First-principles data

luzonite-type InGa3P4 | RPBE | energy of mixing from InP and GaP in the F-43m structure: 17.77 meV/atom
In3GaP4 (indium gallium phosphide) (P-43m, no. 215) | LDA (remark: doubtful: it includes the strain energy of another functional's geometry) | energy of mixing from InP and GaP in the F-43m structure: 15.91 meV/atom
CuAu-ordered InGaP2 | PBE | energy of mixing from InP and GaP in the F-43m structure: 25.09 meV/atom